Compound; Space group; Functional; Result
Sr2Ag4Zn3; Fmmm; r2SCAN; "real dielectric function ε_1(633 nm) -15; imaginary dielectric function ε_2(633 nm) 9.4"
Tl3BiSb2Te6; C2/m; r2SCAN+rVV10; "average Bader volume per Tl atom 31.3 Å³; average Bader volume per Bi atom 27.0 Å³; average Bader volume per Sb atom 25.8 Å³; average Bader volume per Te atom 38.8 Å³"